{"compound": "monoclinic Sr₂ZnAl₃", "space_group": "Cm", "method": "linear response in r²SCAN", "electron-phonon coupling constant": 0.32}
{"compound": "tetragonal Cu₂TeBr", "space_group": "P4mm", "method": "linear response in r²SCAN", "electron-phonon coupling constant": 0.49}
{"compound": "LaRh3P", "space_group": "I4mm", "method": "linear response in r²SCAN", "electron-phonon coupling constant": 0.38}
{"compound": "hexagonal LuPdAl", "space_group": "P6̄2m", "method": "linear response in r²SCAN", "electron-phonon coupling constant": 0.45}
{"compound": "hexagonal Zr₃SiC₂", "space_group": "P6₃/mmc", "method": "linear response in r²SCAN", "electron-phonon coupling constant": 0.58}
{"compound": "tetragonal LaRhPdGe₂", "space_group": "P4/nmm", "method": "linear response in r²SCAN", "electron-phonon coupling constant": 0.79}
{"compound": "rhombohedral Sc₂Cu₂Zn₁₅", "space_group": "R3̄m", "method": "linear response in r²SCAN", "electron-phonon coupling constant": 0.44}
{"compound": "hexagonal Ti₄AlCO₂", "space_group": "P6₃/mmc", "method": "linear response in r²SCAN", "electron-phonon coupling constant": 0.51}
{"compound": "Zr8O3N2", "space_group": "C2/m", "method": "linear response in r²SCAN", "electron-phonon coupling constant": 0.33}
{"compound": "orthorhombic Li₁₃Ag₃", "space_group": "Amm2", "method": "linear response in r²SCAN", "electron-phonon coupling constant": 0.42}
{"compound": "orthorhombic WCoB", "space_group": "Pnma", "method": "linear response in PBEsol", "electron-phonon coupling constant": 0.12}
{"compound": "orthorhombic Y₅AsS₄", "space_group": "Immm", "method": "linear response in r²SCAN", "electron-phonon coupling constant": 0.56}
{"compound": "ZrNbC2", "space_group": "R-3m", "method": "linear response in r²SCAN", "electron-phonon coupling constant": 0.642}
{"compound": "orthorhombic Ti₃Co₃Ga", "space_group": "Cmcm", "method": "linear response in r²SCAN", "electron-phonon coupling constant": 0.46}
{"compound": "Nb2S", "space_group": "C2/m", "method": "linear response in r²SCAN", "electron-phonon coupling constant": 0.62}
{"compound": "La4HgTe3", "space_group": "Cmmm", "method": "linear response in r²SCAN", "electron-phonon coupling constant": 0.20}